Within GGA-PBEsol, Cd2SeTe [Pmn21, No. 31] is found to have a lowest zone-centre optic mode frequency (negative when imaginary) of 31.98 cm^-1, an average κL at 300 K of 4.555 W/(m·K) and a mean phonon thermal conductivity κph at 300 K, excluding phonon-isotope scattering of 4.603 W/(m·K). MgCdZn2O4 [I-4m2] (+2% biaxial strain in the (001) plane) was studied in GGA-PBEsol, where its volume equals 10.8 A^3/atom.